Crystal  System  Theory  Remark  Bader effective charge of the B being attacked [e]  Bader charge on the leaving O atom [e]  Bader charge of the molecule-derived Cl [e]  QTAIM charge of the transferred H atom [e]
BPSG (Si$_{28}$B$_6$P$_4$O$_{75}$ model, Si:B:P = 14:3:2)  reaction B-O + HCl → B-Cl + H-O of one molecule with one B-O bond, at one 1.37 Å bond picked for a low transition state, with the attacked B bonded to 3 O, and the leaving O to 1 B and 1 Si at an angle of 118° to the bond, at the transition state  r²SCAN+rVV10  the glass is a bond-switching model; the attacked bond doesn't fully break  2.35  -1.54  -0.63  0.61